Calculated properties

Calculations on the (001) BaSO₄ surface (Pnma) (slab thickness = 7.1 Å) with r2SCAN+D3(BJ) yield a γ_surf of 0.51 J/m2. Calculations on the (101̄0) Y₆AlSb₂ surface (P6̄2m) (slab thickness = 21.2 Å) with PBEsol yield a γ_surf of 0.98 J/m2. Calculations on the (100) CoNi₃Al₃ surface (Imm2) (slab thickness = 6.6 Å) with PBEsol yield a γ_surf of 2.08 J/m2. With PET-OMAD-S (machine-learned potential), we obtain for the (100) surface of NbW4Mo (C2/m) (7.8 Å film) a γ_surf of 3.60 J/m2. Calculations on the (001) SrSeO₄ surface (P2₁/c) (slab thickness = 3.5 Å) with PBEsol yield a γ_surf of 0.35 J/m2. Calculations on the (100) CaRu₂C₂ surface (I4/mmm) (slab thickness = 7.5 Å) with HISS+SOC (remark: doubtful: it includes the strain energy of another functional's geometry) yield a γ_surf of 1.30 J/m2. With SevenNet-l3i5 (machine-learned potential), we obtain for the (010) CuGeNO surface (Pmc2₁) (slab thickness = 20.2 Å) a γ_surf of 1.33 J/m2. With PBEsol, we obtain for the (010) AuCoS₂ surface (P2/c) (slab thickness = 6.6 Å) a γ_surf of 0.71 J/m2.